formula	space group	case	method	remark	result
Mg3Si2	P4/mbm	neutral Mg vacancy (4-fold site), 40-atom cell	HSEsol	-	density of states N(E) averaged over approximately EF ± 0.4 eV 0.228 states/eV per atom
Ge3Sb2SeTe5	P1	Bi substituting for Ge (site 2 of 3), 1 in 9	LDA	-	density of states N(E) averaged over approximately EF ± 0.4 eV 0.350 states/eV per atom
Mn12Ge5	No. 155	neutral antisite Mn on the Ge sublattice (MnGe) (10-fold site), periodic cell with 34 atoms	r2SCAN	-	density of states N(E) averaged over approximately EF ± 0.4 eV 0.692 states/eV per atom; spin polarization P close to the Fermi level -45.48 %; net magnetic moment of the simulation cell (spin only) 87.65 μB; largest atomic spin magnetic moment 3.847 μB
orthorhombic perovskite bismuth indate(0 1 0) slab	No. 33	5.6 Å thick film	PET-OMat-S (machine-learned potential)	-	surface energy σ 0.5 J/m^2
Ti4AlSb(1 1 0) slab	No. 12	10.2 Å thick film	HSE06	doubtful: it includes the strain energy of another functional's geometry	surface energy σ 2.1 J/m^2
stannite-type Cu2MnGeSe4	-	Ag-for-Cu substitution (AgCu), 1 out of 8	PBEsol	-	lattice constant a 5.633 Å; unit cell dimension c 11.06 Å; ⟨dNN⟩ (dopant site, 4-fold coordination) 2.554 Å; relative change in mean atomic volume 1.590 %
TaPt(1 0 1) slab	No. 123	13.8 Å thick film	HSE06	doubtful: it includes the strain energy of another functional's geometry	surface energy σ 2.5 J/m^2
In3Al3P5As	No. 1	neutral antisite As on the In sublattice (AsIn) (site 1 of 3), periodic cell with 24 atoms	HSE06	-	calculated largest energy gap near the Fermi level 0.496 eV; calculated gap between the highest occupied and lowest unoccupied levels 0.496 eV
KN2O2SF5	No. 11	-	r2SCAN+D3(BJ)	-	lattice constant a 5.133 Å; lattice constant b 5.338 Å; unit cell dimension c 10.57 Å
NiAg2Al5	No. 160	-	WC	-	density of states N(E) averaged over approximately EF ± 0.4 eV 0.427 states/eV per atom
CaMgV4O10	No. 38	-	HSE06	doubtful: the cell and its end members may not have kept one structure	ΔH_mix relative to MgV2O5 (Cmcm) and CaV2O5 (Cmcm) 14.81 meV atom⁻¹
Ag3Cu2Al3(11-20) slab	No. 160	5.7 Å thick film	r2SCAN	-	surface energy σ 1.1 J/m^2
CaAg2Zn2	No. 139	In-for-Ag substitution (InAg), 1 out of 10	r2SCAN+D4+SOC	-	density of states N(E) averaged over approximately EF ± 0.4 eV 0.412 states/eV per atom
Al2SiO5	No. 58	Li-for-Si substitution (LiSi), 1 out of 4	r2SCAN+D4	-	net magnetic moment of the simulation cell (spin only) 3 μB; largest atomic spin magnetic moment 0.615 μB
Zr3Cu4Al2(0 0 1) slab	No. 12	14.1 Å thick film	LDA	-	calculated energy gap 0.0 eV
NiCo3	No. 221	-	LDA	-	net magnetic moment μ 1.4 μB per atom